Simulation summary

When Mg₂SnGeN₄ (space group Pc, No. 7) (uniaxially strained by +2% along [001], zero transverse strain) is calculated with DFT (PBEsol), the theoretical energy gap is 1.69 eV.
When SnCdO₂ (space group P4mm, No. 99) (cell parameters taken from SnGeO₂) is calculated with rVV10, the theoretical minimum direct band gap is 0.974 eV.
When HfTaV₄N₆ (space group P3m1, No. 156) (ε_biax = -2.4% in the (101̄0) plane) is calculated with DFT (r2SCAN), the volume per atom is 9.4 A^3/atom.
We ran SevenNet-l3i5 (machine-learned potential) on Na₇LiB₄O₁₀ (space group P1, No. 1) (ε_biax = -1% in the (001) plane) and found that its volume per atom is 11.5 A^3/atom.
We ran PBE+D3(BJ) on InGa₃TeSe₃ (space group P3m1, No. 156) (under an applied pressure of 6 GPa) and found that its a-axis lattice constant is 3.744 Å, its lattice constant c is 15.50 Å, its mass per unit volume is 6.078 g cm⁻³, its mean NN distance is 2.482 Å, its shortest Te–neighbor distance in the first coordination shell is 2.744 Å and its maximum first-shell bond length around tellurium is 2.744 Å.
When KCuH₃ (space group I4/mcm, No. 140) is calculated with DFT (r2SCAN), the volume per atom is 11.6 A^3/atom.
We ran rSCAN on potassium hexabromoselenate (K₂SeBr₆) (space group Fm3̄m, No. 225) (uniaxially strained by -1% along [110]) (remark: doubtful) and found that its orientationally averaged effective hole mass (harmonic average) is 1.047 m_0.
We ran PBE0 on ScAlN2 (space group P3m1) and found that its theoretical minimum direct band gap is 5.227 eV.
We ran DFT (PBEsol) on Y₃AlO₆ (space group Cm, No. 8) and found that its orientationally averaged effective hole mass (harmonic average) is 2.792 m_0.
We ran DFT (PBEsol) on Ba₂Mn₂OSe₂F₂ (space group I4/mmm, No. 139) (magnetic ordering: ferromagnetic) and found that its highest spin moment of any atom is 4.118 μ_B.
We ran DFT (PBEsol) on Ge₃Si₃N₈ (space group P6̄, No. 174) (ε_biax = +1% in the (0001) plane) (remark: doubtful) and found that its orientationally averaged effective hole mass (harmonic average) is 2.810 m_0 and its ΔE vs. the undeformed cell is 3.156 meV/atom.
When a two-dimensional (2D) nanosheet of Ca₂FeO₃Cl (biaxial in-plane strain ε = +2%) is calculated with DFT (r2SCAN), the workfunction is 4.74 eV.